r2SCAN+D3(BJ) gives SiN2 (Pa-3) (+1.5% uniaxial strain along [110], other dimensions held) a softest optical mode frequency at q = 0 (negative if unstable) of 414.2 cm-1, an average electronic part of the relative permittivity of 5.222 and a static refractive index n(0) averaged over directions of 2.285. DFT (r2SCAN) gives BeZnGe2As4 (I-42m, #121) a softest optical mode frequency at q = 0 (negative if unstable) of 87.39 cm-1. DFT (PBEsol) gives Cs2MgGeCl6 (Fm-3m) a softest optical mode frequency at q = 0 (negative if unstable) of 46.75 cm-1, an average electronic part of the relative permittivity of 3.640, a static refractive index n(0) averaged over directions of 1.908 and a birefringence (ne − no) of 0.000. DFT (PBEsol) predicts that V2MoO8 (Cmm2, #35) ([010] axis strained uniaxially by -0.75%) has a softest optical mode frequency at q = 0 (negative if unstable) of -142.5 cm-1.